ordered Sc₀.₁₂₅Al₀.₈₇₅N (space group Cm), C-for-N substitution (CN), an ordered alloy, on the 4b site with 3 Al + 1 Sc neighbours at a mean 1.91 Å; DD-RSH-CAM (remark: this method missed its lab check); (4+/3+) charge transition level above the VBM: 1.08 eV; (4+/3+) charge transition level below the CBM: 4.93 eV; (3+/0) charge transition level above the VBM: 1.33 eV; (3+/0) charge transition level below the CBM: 4.68 eV; (0/1-) charge transition level above the VBM: 3.02 eV; (0/1-) charge transition level below the CBM: 3.00 eV
diamond cubic Si (space group Fd-3m), C on Si's site next to Pt on Si's site, charge -1, spin 1/2, about Cs symmetry, nucleus: Pt with 1 C at 2.19 Å and 3 Si at 2.34 to 2.40 Å, part of the defect and with the most spin; HSE06; net spin within the atom's Voronoi cell: 0.253 electrons; PAW-sphere p spin population of the atom: 0.022 electrons; d-orbital spin population in the atom's PAW sphere: 0.113 electrons
α-quartz SiO₂, defect pair of an As-for-Si substitution and a N-for-O substitution (AsSi–NO), charge -1, spin 1/2, about C1 symmetry, nucleus: As with 1 N at 1.70 Å and 3 O at 1.80 to 1.95 Å, part of the defect and with the most spin; PBEsol on HSE06 geometries (remark: this charge is never the stable one; the isotropic part lacks core polarization; in a test radical the isotropic part was over 25% off the all-electron value); A_iso(⁷⁵As): 3437 MHz; ⁷⁵As anisotropic HFCC (A∥ − A_iso)/2: 82.3 MHz
β-Si₃N₄(101̄0) surface with 4.5 NH₂/nm² and 4.5 NH/nm², recoil ejection of H from the surface, kick along the outward normal to the H atom, which has 1 H-N bond to the surface and is outermost, 1.32 nm² cell at 0 K, one trajectory after a recoil of 5.526 eV; r2SCAN molecular dynamics; peak restoring force on H: 4.99 eV/Å; outward normal displacement of H at peak force: 0.71 Å; ejection angle from the surface normal as the H clears the surface: 45 degrees; lateral kinetic energy of the H atom as it clears the surface: 0.25 eV; kinetic energy of the substrate when H clears the surface: 0.18 eV; maximum displacement magnitude among slab atoms when the H recoil has just cleared the surface: 0.27 Å
initially bare anatase TiO2(101), after adsorbing 2.6 HBr per nm², 1.16 nm² cell; r2SCAN+rVV10 (remark: from a provisional projection); ⟨ICOHP⟩ of Br–Ti bonds, added Br bound to 1 Ti: -3.69 eV; mean Br-Ti bond order (ICOBI) for added Br bonded to 1 Ti: 0.86
second intermediate in the aqueous cleavage of the B-O bond of B(OH)2-OPO(OH)2 (a cluster model of borophosphosilicate glass) by water (helped by H3PO4), 3 further explicit waters, etchant at 1 mol/L, associative path; at this point: adduct; B3LYP-D4/C-PCM; distance between the central B and the leaving O: 1.489 Å
surface reaction CH₃N(CH₂)CH₂_ads → CH₃N(CH)CH₂_ads + H_ads on RhAl(110), Al/Rh termination; optB88-vdW//rev-vdW-DF2 (remark: not checked against measurements); ΔE of reaction with adsorbates at infinite separation: 0.15 eV
Cu(111) (clean surface), C6H6 adsorbed, 0.88 nm² cell; RPBE//r2SCAN+rVV10 (remark: not checked against measurements); molecular adsorption energy, E(surface + molecule) − E(surface) − E(molecule): 0.59 eV
reaction [Ni(C₆H₄O₂)(H₂O)₄] + C₆H₄O₂²⁻ ⇌ [Ni(C₆H₄O₂)₂(H₂O)₂]²⁻ + 2 H₂O in aqueous solution, ligand, in any protonation state: catecholate; PBE0-D3(BJ)/SMD//B3LYP-D4 with no outer waters (remark: the same calculation in ωB97M-V/SMD missed its lab check; the method's mean absolute error on like measurements is 8.8 log units; a structure keeps a stray imaginary mode); base-10 logarithm of the binding constant K at 25 °C: 15.8
slab model of the tetragonal HfO₂ (112) surface (P42/nmc, free-standing, 6 cation layers), indexed on a 3.6 × 3.6 × 5.2 Å cell, bare, held to its symmetry; HSE06 on r2SCAN+rVV10 geometries (remark: not checked against measurements); energy of the parent bulk crystal relative to the bulk monoclinic (P21/c) phase: 154.7 meV per cation
the aqueous conversion of [Zn(C3H6NO2)(H2O)4]⁺ (octahedral, singlet, ligand bound by 1 amine N and 1 carboxyl O) to [Zn(C3H6NO2)(H2O)5]⁺ (octahedral, singlet, ligand bound by 1 amine N), balanced by liquid water; ligand, in any protonation state: β-alaninate; PBE0-D3(BJ)/SMD//B3LYP-D4 with no outer waters (remark: not checked against measurements); standard free energy change ΔG° at 25 °C: 27.2 kJ mol⁻¹
amorphous ternary oxide containing indium and zinc in a mole ratio of 1 to 3, O atom (bonded to 4 Zn; 2.49 Å from the defect) at an O vacancy holding one H (charge +1; as H on metal; the missing O was bonded to 1 In and 3 Zn; nearest metals Zn at 1.9 Å, In at 2.1 Å, Zn at 2.3 Å, Zn at 2.8 Å and Zn at 3.2 Å); LAK on r2SCAN geometries (remark: such values missed their lab check; a learned potential made the glass); ¹⁷O NMR quadrupolar coupling parameter C_Q: 2.86 MHz
reaction AsO(OH)₂(g) → As(OH)₂(g) + O(g); ωB97M-V//ωB97X-D3(BJ) (remark: not checked against measurements); bond dissociation energy at 0 K: 3.52 eV
SiI₃CH₃* fragmentation step giving CH₃* + SiI₃* on an Mo(110) slab; harmonic transition-state theory on rev-vdW-DF2 (remark: this method missed its lab check on barriers; it probably has a faster way to split; only an estimate, as no saddle converged; a reactant or product has no intact minimum); 300 °C reverse rate constant per site at unit coverages, log10(k/s⁻¹): -3.9
2H-MoSe2 (P63/mmc) with N on 1.56% of the Se sites (5.0×10²⁰ cm⁻³), bulk layered crystal, periodic array of neutral dopants, at the undoped r2SCAN+rVV10 lattice, no spin-orbit coupling; r2SCAN on r2SCAN+rVV10 geometries (remark: not checked against measurements; its carriers are neither clearly free nor bound); shift upon doping of the lowest component of the split minority-spin CBM: 0.037 eV; spectral weight of the lowest level of the split conduction band edge (minority spin): 76 %; doping-induced shift of the second-lowest level of the split conduction band edge (minority spin): 0.156 eV; spectral weight of the second-lowest CBM-derived level (minority spin): 14 %
[Zn(N₂H₄)(H₂O)₅]²⁺ complex in water, octahedral, singlet, ligand bound by 1 amine N; ligand, in any protonation state: hydrazine; B3LYP-D4/C-PCM with no outer waters; highest harmonic frequency: 3828 1/cm